Computed values

Crystal; Symmetry; Case; Functional; Remark; Result; measured
GaLi2Rh; P4/mmm, no. 123; -; r2SCAN; -; ΔE_f -0.42 eV/atom; -
zinc hexafluorostannate (ZnSnF6); R-3, no. 148; +3% biaxial strain in the (0001) plane; LDA; -; calculated energy gap 3.72 eV; -
TiAs2S6; R3; -0.75% biaxial strain in the (0001) plane; r2SCANh+SOC; -; calculated energy gap 2.08 eV; -
Ag3Ru3Mo2; Amm2, no. 38; -; PBEsol; without LO-TO splitting; top zone-centre optical mode 238 cm⁻¹; -
NiMnO2; Cmmm, no. 65; at 4 GPa; SevenNet-0 (machine-learned potential); -; frequency of the lowest Γ-point optical mode (negative values denote imaginary frequencies) -131.6 cm⁻¹; -
ordered In0.5Ga0.5As; R3m, no. 160; on the lattice of InGaP2; r2SCAN; -; calculated energy gap 0.73 eV; unstrained In0.5Ga0.5As (alloy, F-43m): band gap 0.75 eV
CdAlAsSe; R3m; -2% biaxial strain in the (0001) plane; B3PW91; -; calculated energy gap 2.26 eV; -
AsPS3; Pc, no. 7; -; LDA; doubtful: it relaxed to a cell whose proportions differ from the given one's by over 8%; ΔE_f -0.24 eV/atom; -
cadmium(II) oxide (CdO); Pm-3n, no. 223; -; HSE06; -; calculated energy gap 1.53 eV; CdO (Fm-3m): optical gap 2.5 eV
SnPd2Ca; R-3m, no. 166; +3% uniaxial strain along [1-100]; MVS; -; "density of states N(E) averaged over approximately E_F ± 0.2 eV 0.482 states/eV per atom; average band velocity magnitude at E_F 7.341 10⁵ m/s"; -
Sc2GaBP4; Pm, no. 6; -; PET-OMat-S (machine-learned potential); -; ΔE_f -0.55 eV/atom; -
Pd2TaTiSi2; Amm2, no. 38; -; rVV10; -; atomic volume 15.7 A^3/atom; -
NiCoHfSi3; R3m, no. 160; at 8 GPa; PBEsol; -; frequency of the lowest Γ-point optical mode (negative values denote imaginary frequencies) 119.3 cm⁻¹; -
tungsten phosphide (WP); P63/mmc, no. 194; started as wurtzite; r2SCAN-L; -; "density of states N(E) averaged over approximately E_F ± 0.2 eV 0.969 states/eV per atom; average band velocity magnitude at E_F 4.044 10⁵ m/s; E − E(Pnma) 617.0 meV/atom"; -
MoZrSe3Te; P3m1, no. 156; +1.5% shear strain between [1-100] and [0001]; MS2; -; density of states N(E) averaged over approximately E_F ± 0.2 eV 0.318 states/eV per atom; -
CsRb2KF4; Imm2; -; HSE06; without LO-TO splitting; top zone-centre optical mode 293 cm⁻¹; -
tricobalt nitride (Co3N); P6322, no. 182; -; AM05; -; net spin moment 0.62 μB per atom; -
MnBa2TeO6; Fm-3m, no. 225; -; HSE06; not the ground state; calculated energy gap 2.31 eV; -
HgAg2GeSe2Te2; Fmm2, no. 42; -3% uniaxial strain along [100]; PBEsol; -; atomic volume 28.2 A^3/atom; -
Ru2LaAsP; I4mm, no. 107; -; HSE12s+SOC; -; calculated energy gap 0.00 eV; -
MgHfB4; P6/mmm, no. 191; 1 + 1 superlattice; r2SCAN; -; room-temperature resistivity 7.2 uOhm cm; -
strontium zinc oxide (SrZnO2); R-3m, no. 166; -1% biaxial strain in the (10-10) plane; r2SCAN; without LO-TO splitting; top zone-centre optical mode 780 cm⁻¹; -
AlGaB2P4; Cm, no. 8; -; PBEsol; -; ΔE_f -0.29 eV/atom; -
zinc-blende beryllium telluride; -; +1.5% shear strain between [110] and [001]; r2SCAN; -; "E_strain 0.829 meV/atom; shear stress σ_s 0.779 GPa"; -
Mo2YSi2C; P4/mmm, no. 123; -; rSCAN; -; atomic volume 15.5 A^3/atom; -
BiSbIn2O6; Pmn21, no. 31; -; HSE06; -; atomic volume 13.6 A^3/atom; -
ZrSi2C3; Imm2, no. 44; -3% uniaxial strain along [010]; HSE06; -; frequency of the lowest Γ-point optical mode (negative values denote imaginary frequencies) 168.0 cm⁻¹; -
Ni4SiAs3; P-6m2, no. 187; -; PBEsol; -; frequency of the lowest Γ-point optical mode (negative values denote imaginary frequencies) 85.35 cm⁻¹; -
Al3V2; P4/m, no. 83; -; LDA; -; density of states N(E) averaged over approximately E_F ± 0.2 eV 0.686 states/eV per atom; -
Al3In3PAs5; P3m1, no. 156; -; LDA; -; calculated minimum direct band gap 0.701 eV; -
hafnium orthosilicate (HfSiO4); I41/amd, no. 141; +0.5% uniaxial strain along [001]; r2SCAN; -; "E_strain 0.337 meV/atom; uniaxial stress (tension positive) 1.995 GPa"; -
Al2SSe2; I41md, no. 109; -; r2SCAN+rVV10; -; atomic volume 26.8 A^3/atom; -